Calculated properties

When tetragonal-phase (P4mm) PbTiO3(001) with RuO2-terminated SrRuO3(001) top and bottom contacts shorted together (17 cation planes thick, ending in PbO, cubic perovskite SrRuO3 strained to fit the film, abrupt single-domain model, with Ca in place of all the outermost cations at its top interface, polarized toward the top interface, at the interface that the polarization points away from) is calculated with r2SCAN+rVV10 (remark: not checked against measurements), the area-normalised count of contacts from film oxygen to electrode ruthenium is 6.6 per nm², the length of the shortest contact between oxygen in the film and ruthenium in the electrode is 1.94 Å and the mean interfacial bond length between film O and electrode Ru is 1.94 Å.